Computed values

compound; space group; method; minimum first-shell distance around Ga [Å]; largest Ga–ligand distance in the first coordination shell [Å]
Ga5P2AsSb2; Cm; PBEsol; 2.368; 2.634
Ga2Al2SiO8; Cm; r2SCAN; 1.809; 2.143
ScGaAl2N4; Cm; PBE; 1.941; 2.036
In2GaAlN4; Pm; PBEsol; 1.921; 2.043
BaSrGa4Te8; C2; PBEsol; 2.642; 2.653
α-Ga4GeO8; -; PBEsol; 1.825; 2.080
In3GaTeSe3; Cm; PBE+D3(BJ); 2.533; 2.665
Fe2GaN; P2_1; PBEsol; 2.198; 2.198
GaAl3O6; Cm; PBE; 1.949; 2.087
Y4Sc2InGaN8; Cm; PBEsol; 2.156; 2.286
Ga4As3P; Cm; PBEsol; 2.373; 2.458
InGa2Al3N6; Cm; PBEsol; 1.955; 1.972